Computed values

We ran HSE06-D3(BJ)//r2SCAN+rVV10 on the reaction Si-H* + SiMe3(NMe2) → Si-NMe2* + SiHMe3 (SiMe3(NMe2) = (dimethylamino)trimethylsilane) on 2×1 reconstruction of the Si0.5Ge0.5 (100) surface terminated with one hydrogen per dimerized atom (1.22 nm² cell) (remark: r2SCAN+rVV10 missed its lab check on barriers; one random arrangement of the alloy) and found that its transition-state energy relative to the adsorbed state is 1.25 eV and its transition-state energy relative to the separated reactants is 0.66 eV.
We ran r2SCAN+rVV10 on the reaction O-H* + SiH2(NEt2)2 → O-SiH(NEt2)2* + H2 (first ligand exchange) on SiO2(101) (α-cristobalite, 4.9 single silanols/nm²) (1.63 nm² cell) (remark: this method missed its lab check on barriers) and found that its barrier height ΔE‡ referenced to the adsorbed reactant state is 1.40 eV, its transition-state energy relative to the separated reactants is 0.38 eV, its activation barrier for the reverse reaction, starting from the adsorbed products is 2.23 eV and its overall energy barrier including desorption (largest rise from any state to a subsequent one) is 1.40 eV.